DFT results

When tetrakis(dimethylamido)hafnium adsorbed on a full inhibitor layer of aniline (bound by aniline → C6H6N* + ½ H2; 3.9 per nm²), less one molecule per cell, on bare (100) face of copper (1.01 nm² supercell) is calculated with r2SCAN+rVV10, the minimum H(molecule)–Cu(surface) distance is 2.83 Å, the height of the precursor Hf atom above the topmost heavy atom of the undisturbed layer is 1.1 Å and the Bader net charge of the adsorbate is 0.00 e.

When bis(acetylacetonato)dioxomolybdenum adsorbed on a full inhibitor layer of butanethiol (bound by BuSH → C4H9S* + ½ H2; 5.6 per nm²), less one molecule per cell, on bare TiN(100) surface (1.78 nm² supercell) is calculated with transition-state theory on r2SCAN+rVV10 (remark: not checked against measurements; its electronic state is in doubt; the reference layer relaxed to a lower form; with estimated vibrations), the log10 of the first-order rate constant for molecular desorption in s⁻¹ at 150 °C is 12.2.

We ran r2SCAN+rVV10 on the reaction Mo(cht)(CO)2* + H2 → Mo(cht)(CO)(H2)* + CO (with further changes of bonds) on amorphous HfO2 with 6.7 OH/nm² after Mo(cht)(CO)3 → Mo(cht)(CO)2* + CO (1.19 nm² supercell) (remark: one patch of a glass that a learned potential made; the precursor's own reaction is doubtful; the reference surface relaxed to a lower form; the surface rearranged as it relaxed) and found that its Mo–H separation at the saddle point for the bond that forms is 1.77 Å, its d_TS(Mo–C) of the bond cleaved in the reaction is 3.31 Å and its lower bound for the imaginary normal-mode frequency of the first-order saddle point is 31 1/cm.

We ran r2SCAN+rVV10 on the reaction O-H* + MoO2Cl2 → O-MoO2Cl* + HCl at a full inhibitor layer of bis(dimethylamino)dimethylsilane (bound by SiMe2(NMe2)2 + H* → SiC4H12N* + C2H7N; 2.0 per nm²) on native oxide of molybdenum, modeled as amorphous MoO3 with 4.1 OH per nm² (1.46 nm² supercell) (remark: not checked against measurements; from a constrained structure, not a true saddle; one patch of a glass that a learned potential made) and found that its transition-state level, with the zero of energy at the separated reactants is -0.08 eV, its activation energy from the adsorbed state is 0.68 eV and its change in transition-state energy on inhibition, inhibited minus uninhibited, most favourable site on each surface is -0.11 eV.

When the reaction Ru(dmbd)(CO)2* + H2 → Ru(dmbd)(CO)(H2)* + CO on hydroxylated monoclinic ZrO2(-111), with 4.5 bridging OH per nm², carrying the product of Ru(dmbd)(CO)3 → Ru(dmbd)(CO)2* + CO (A = 1.33 nm², P = 10 Pa) is calculated with transition-state theory on rev-vdW-DF2//r2SCAN+rVV10 (remark: not checked against measurements), the common logarithm of the forward reaction rate coefficient (per second, from the adsorbed state) at 250 °C is -4.0.

We ran transition-state theory on rev-vdW-DF2//r2SCAN+rVV10 on tricarbonyl(trimethylenemethane)ruthenium adsorbed on a full inhibitor layer of aniline (bound by aniline → C6H6N* + ½ H2; 3.5 per nm²), less one molecule per cell, on (110)-oriented W with a (2×1) superstructure of O in threefold hollows (one O per two surface W atoms) (1.70 nm² supercell) (remark: not checked against measurements; with estimated vibrations) and found that its Arrhenius activation energy of molecular desorption at 250 °C is 0.71 eV, its log10 of the first-order rate constant for molecular desorption in s⁻¹ at 150 °C is 9.1, its log10 of the first-order rate constant for molecular desorption in s⁻¹ at 250 °C is 10.7 and its log10 of the first-order rate constant for molecular desorption in s⁻¹ at 350 °C is 11.8.

When the reaction O-H* + MoO2(acac)2 → O-MoO2(acac)* + Hacac (MoO2(acac)2 = bis(acetylacetonato)dioxomolybdenum) at a full inhibitor layer of bis(dimethylamino)dimethylsilane (bound by SiMe2(NMe2)2 + H* → SiC4H12N* + C2H7N; 1.8 per nm²) on amorphous Al2O3 with 7.2 OH per nm² (1.11 nm² cell, gas at 10 Pa) is calculated with transition-state theory on rev-vdW-DF2//r2SCAN+rVV10 (remark: not checked against measurements; a higher saddle may lie on the way; an unconfirmed saddle; crowded by its periodic images; one patch of a glass that a learned potential made; the slab has a lower form; with estimated vibrations), the activation energy of the reaction from the adsorbed state, from the local Arrhenius slope at 250 °C is 0.93 eV and the common logarithm of the forward reaction rate coefficient (per second, from the adsorbed state) at 250 °C is 1.1.

We ran r2SCAN+rVV10 on the reaction Ru(tmm)(CO)3 → Ru(tmm)(CO)2* + CO* (Ru(tmm)(CO)3 = tricarbonyl(trimethylenemethane)ruthenium) on bare TiC(100) surface (1.21 nm² supercell) (remark: this method missed its lab check on barriers) and found that its transition-state level, with the zero of energy at the separated reactants is -1.01 eV.